Calculations on the band of the O-H stretch of OH bonded to Si (one mode per cell) at the reacting site before the step Y-O-H* + HfCl4 → Y-O-HfCl3* + HCl (earlier: YCp3 binds at O-H and loses Cp as CpH, then H2O replaces the grafted group's Cp with OH, releasing CpH (twice)) on α-cristobalite SiO2(101) surface with 4.9 single silanol groups per nm² (cell covering 1.6 square nanometres) with rev-vdW-DF2 (remark: not checked against measurements; one OH had gained or lost an atom beforehand, which the equation doesn't show) yield an absolute IR intensity A per cell (E-field perpendicular to the surface) of 5.0 km/mol.